With DFT-PBEsol, we obtain for AlCu2GaS4 [#82] a formation energy of -0.73 eV/atom.